Calculated properties

Calculations on a (111)-oriented Cu3Au-type TiIr3 surface (6.6-Å-thick slab) with DFT-HSE06 yield a work function φ of 5.07 eV. Calculations on the (0001) surface of Cu3Si2 [R-3m] (9.8 Å film) with r2SCAN+D4 yield a work function φ of 5.09 eV. With vdW-DF-cx, we obtain for a (10-10)-oriented Sc3RhAl3Si2 surface [P-62m, #189] (22.8-Å-thick slab) a work function φ of 3.11 eV. Calculations on a (10-10) surface slab of Ba5Ca (~13 Å thick ({11-20} of the parent hexagonal lattice), outermost Ba replaced by Mg) with DFT-PBEsol yield a work function φ of 3.11 eV. With DFT-r2SCAN, we obtain for a (110)-oriented B2 HfRu surface [Pm-3m, #221] (18.1-Å-thick slab) a work function φ of 4.34 eV. Calculations on the (101) surface of IrPt4Ni5 [P4/mmm] (10.6 Å film) with DFT-PBEsol yield a work function φ of 5.11 eV. With DFT-HSE06, we obtain for a (100)-oriented FeRhNi2 surface [I4/mmm, #139] (8.9-Å-thick slab) a work function φ of 4.37 eV. With HLE17, we obtain for a (010) surface slab of CaMg2Cu2 (~9 Å thick, indexed on the ordered crystal's axes, outermost Mg replaced by Hg) a work function φ of 3.53 eV.